Computed values

* ScTe4 [P4/mcc], (101) surface, 9.7 Å film: r²SCAN+SOC ionization potential 5.17 eV
* intermetallic MoIr5Al4 [#123], neutral Mo-site vacancy, 40-site supercell, all Δμ = 0 relative to the elemental phases: DFT-HSE06 (remark: doubtful: it includes the strain energy of another functional's geometry) ΔEf 3.53 eV
* BaSrO2 [P-6m2], (11-20) surface, 3.6 Å film: DFT-PBEsol electron affinity (EA) 0.99 eV
* intermetallic Y2RhNiAl [#44], (100) face, 6.2 Å thick layer: DFT-HSE06 N(E) within ~0.2 eV of EF 0.517 states/eV per atom
* intermetallic YSn [#11]: MACE-MPA-0 (machine-learned potential) Voigt–Reuss–Hill shear modulus 39.18 GPa, VRH Young's modulus 97.65 GPa, isotropic Poisson ratio (VRH) 0.246, polycrystalline P-wave velocity 4.320 km/s, transverse elastic wave velocity in the polycrystal 2.507 km/s, elastic Debye temperature θD 273.9 K
* strontium chromium fluoride (SrCrF6) [#166], (11-20) face, 10.7 Å thick layer: DFT-r2SCAN mean nearest-neighbor separation 1.922 angstrom, separation of the film's two opposite outermost atomic planes 9.751 angstrom, shortest interatomic distance 1.783 angstrom
* CaZnTeO5 [#15], (110) face, 10.1 Å thick layer: DFT-HSE06 ionization potential 7.16 eV
* TaMo3Se7Te [#156]: r²SCAN+SOC N(E) within ~0.4 eV of EF 0.219 states/eV per atom